First-principles data

Crystal  Symmetry  Functional  Mean density of states in a window of roughly ±0.2 eV centred on EF [states/eV per atom]  Mean magnitude of the group velocity on the Fermi surface [10⁵ m/s]
Y2ZnIn  P4/mmm  hybrid DFT (HSE06)  0.492  4.780